Computed values

When Sr2BaO3 [#164] is calculated with r2SCAN, the G is 50 GPa and the E is 126 GPa.